When an O atom (bonded to 2 In, 1 Ga and 1 Zn at 1.91 to 2.25 Å) in InGaZnO4 in the amorphous phase (defect-free, melt-quenched sample 2) is calculated with LAK on r2SCAN geometries (remark: such values missed their lab check; a learned potential made the glass), the nuclear quadrupole coupling constant C_Q of ¹⁷O is -2.37 MHz.